Computed values

orthorhombic Sr4CN4 (space group Pnma) / r2SCAN meta-GGA / electron density of states mass 0.47 m_e / effective density of conduction states at 300 K 8.1e+18 per cm³ / distance to the next conduction band 0.33 eV / hole mass 5.4 m_e / hole density of states mass 8.5 m_e / effective density of valence states at 300 K 6.2e+20 per cm³
LaZn3As3 (space group Ama2) / r2SCAN meta-GGA / electron density of states mass 1.0 m_e / effective density of conduction states at 300 K 2.6e+19 per cm³ / distance to the next conduction band 0.04 eV / hole mass 0.44 m_e / hole density of states mass 0.58 m_e / effective density of valence states at 300 K 1.1e+19 per cm³
orthorhombic cesium lanthanum mercury telluride (CsLaHgTe3) (space group Cmcm) / r²SCAN+rVV10 / electron density of states mass 0.29 m_e / effective density of conduction states at 300 K 4e+18 per cm³ / distance to the next conduction band 0.64 eV / hole mass 0.60 m_e / hole density of states mass 0.85 m_e / effective density of valence states at 300 K 2e+19 per cm³
K4Na2SbAs (space group P-6m2) / r²SCAN+rVV10 / electron density of states mass 0.16 m_e / effective density of conduction states at 300 K 1.6e+18 per cm³ / distance to the next conduction band 1.98 eV / hole mass 2.2 m_e / hole density of states mass 3.7 m_e / effective density of valence states at 300 K 1.8e+20 per cm³